Simulation summary

Calculations on triclinic Pb₂V₃O₉ (P1) with r2SCAN+U yield an average net Bader charge per Pb atom of 1.53 e, an average net Bader charge per V atom of 2.25 e and an average net Bader charge per O atom of -1.09 e.
Calculations on CaMn2O4-type Mn₃O₄ with r2SCAN+U yield an average net Bader charge per Mn atom of 1.72 e and an average net Bader charge per O atom of -1.29 e.
With r2SCAN+rVV10, we obtain for monoclinic V₃Te₄Se₂ (C2/m) an average net Bader charge per V atom of 1.21 e, an average net Bader charge per Te atom of -0.49 e and an average net Bader charge per Se atom of -0.83 e.
With r²SCAN, we obtain for orthorhombic TlSc₂PuO₈ (Cmmm) an average net Bader charge per Tl atom of 1.69 e, an average net Bader charge per Sc atom of 2.15 e, an average net Bader charge per Pu atom of 2.79 e and an average net Bader charge per O atom of -1.10 e.
With r²SCAN, we obtain for Fr3PoF8 (I-42m) an average net Bader charge per Fr atom of 0.95 e, an average net Bader charge per Po atom of 3.04 e and an average net Bader charge per F atom of -0.73 e.
With r2SCAN+rVV10, we obtain for monoclinic K₂Nb₃Br₉ (C2/m) an average net Bader charge per K atom of 0.85 e, an average net Bader charge per Nb atom of 1.24 e and an average net Bader charge per Br atom of -0.60 e.
With r2SCAN+U, we obtain for cubic K₄ZnPu₃O₁₂ (Im-3m) an average net Bader charge per K atom of 0.86 e, an average net Bader charge per Zn atom of 1.41 e, an average net Bader charge per Pu atom of 2.68 e and an average net Bader charge per O atom of -1.07 e.
With r2SCAN+U, we obtain for monoclinic Ca₃ZnCoO₆ (C2/c) an average net Bader charge per Ca atom of 1.58 e, an average net Bader charge per Zn atom of 1.28 e, an average net Bader charge per Co atom of 1.61 e and an average net Bader charge per O atom of -1.27 e.